Ga$_2$Ru$_3$Zr in P-3m1 by r²SCAN -> principal component of the electric field gradient at the zirconium site 2.58 ×10²¹ V/m², asymmetry parameter η of the Zr EFG tensor 0.00, modulus of the zirconium nuclear quadrupole coupling e²Qq/h 11.0 MHz, highest-frequency Zr NQR line 3.29 MHz, principal component of the electric field gradient at the gallium site -0.09 ×10²¹ V/m², asymmetry parameter η of the Ga EFG tensor 0.00